Task: estimate the DFT-LDA result for rhombohedral ZnSiN2 in R3m.
Answer: elastic Debye temperature θD 684.4 K

Q: What does GGA-PBEsol give for orthorhombic Zn4STe3 in Pmm2?
A: The elastic Debye temperature θD is 244.6 K.

Task: estimate the GGA-PBE result for orthorhombic LaRbOSe in Pmm2.
Answer: elastic Debye temperature θD 176.3 K

Q: What does SevenNet-0 (machine-learned potential) give for monoclinic GaIn2BAs4 in Pm?
A: The elastic Debye temperature θD is 221.0 K.

Task: estimate the GGA-PBEsol result for face-centered cubic Co.
Answer: elastic Debye temperature θD 523.7 K
In experiments on it, the Debye temperature is 410 K (cubic).

Task: estimate the GGA-PBEsol result for Zn2SeTe in R3m.
Answer: elastic Debye temperature θD 244.1 K

Task: estimate the GGA-PBE result for ReO3-type WO3.
Answer: elastic Debye temperature θD 590.4 K
Experimentally, WO3 (phase not stated) has a Debye temperature of 380 K (1 to 55 K, calorimetric, heat capacity).

Q: What does MACE-MPA-0 (machine-learned potential) give for monoclinic GaIn5As6 in Cm?
A: The elastic Debye temperature θD is 220.5 K.

Task: estimate the GFN1-xTB (tight binding) result for PbSi5N8 in I-4.
Answer: elastic Debye temperature θD 612.8 K

Task: estimate the SevenNet-0 (machine-learned potential) result for monoclinic AlGa5PSb5 in Cm.
Answer: elastic Debye temperature θD 206.9 K

Task: estimate the GGA-PBEsol result for monoclinic Ga2In2SbAs3 in Pm (remark: doubtful).
Answer: elastic Debye temperature θD 255.1 K

Task: estimate the r2SCAN+rVV10 result for wurtzite InP in P63mc.
Answer: elastic Debye temperature θD 300.9 K
In the lab, InP (zincblende, F-43m) shows a Debye temperature of 321 K (0 K).

Task: estimate the PET-MAD-S 1.6 (machine-learned potential) result for orthorhombic Cu3Ru3Sc2C2 in Pmmm.
Answer: elastic Debye temperature θD 429.6 K

Q: What does PET-OMat-S (machine-learned potential) give for In6AlN2As5 in Cm?
A: The elastic Debye temperature θD is 267.6 K.

Task: estimate the GGA-PBE result for GaAlP2 in P-4m2.
Answer: elastic Debye temperature θD 472.6 K

Task: estimate the rigid-ion Morse (force field) result for normal spinel SnMg2O4 in Fd-3m.
Answer: elastic Debye temperature θD 476.2 K

Task: estimate the r²SCAN result for trigonal AlIn2P2As in P3m1.
Answer: elastic Debye temperature θD 330.6 K

Q: What does GGA-PBEsol give for tetragonal MoTiC2 in P4/mmm (constrained to the TiZrC2 lattice)?
A: The elastic Debye temperature θD is 707.7 K.

Q: What does GGA-PBE give for trigonal Mg3HgS3Se in P3m1?
A: The elastic Debye temperature θD is 245.9 K.

Q: What does GGA-PBE give for HgMgS2 in P3m1?
A: The elastic Debye temperature θD is 214.7 K.

Q: What does GGA-PBE give for trigonal MoTaC2 in P-3m1?
A: The elastic Debye temperature θD is 610.6 K.

Q: What does GGA-PBEsol give for MnSeO4 in Cmcm (remark: not the ground state)?
A: The elastic Debye temperature θD is 378.4 K.

Task: estimate the GGA-PBEsol result for trigonal LuScO3 in P3m1.
Answer: elastic Debye temperature θD 338.1 K

Task: estimate the GGA-PBE result for trigonal GaSc2N3 in P-3m1.
Answer: elastic Debye temperature θD 674.4 K

Q: What does r²SCAN give for CuAu-ordered Ga2AsSb in P-4m2?
A: The elastic Debye temperature θD is 302.9 K.

Q: What does DFT-LDA give for orthorhombic V4CN3 in Cmmm?
A: The elastic Debye temperature θD is 899.2 K.

Task: estimate the DFT-LDA result for orthorhombic Sn2NiAg5 in Pmm2.
Answer: elastic Debye temperature θD 235.4 K

Q: What does MACE-MPA-0 (machine-learned potential) give for monoclinic In5P3Sb2 in Cm?
A: The elastic Debye temperature θD is 220.7 K.

Q: What does GGA-PBEsol give for orthorhombic SnSiO4 in Cmmm?
A: The elastic Debye temperature θD is 721.7 K.

Task: estimate the GGA-PBEsol result for cubic LuRh2Mn in Fm-3m (constrained to the MnRh2Ti lattice).
Answer: elastic Debye temperature θD 354.0 K

Task: estimate the PET-OMat-S (machine-learned potential) result for cubic CuCr3N in Pm-3m.
Answer: elastic Debye temperature θD 529.2 K

Q: What does rev-vdW-DF2 give for orthorhombic InCl in Cmcm?
A: The elastic Debye temperature θD is 141.1 K.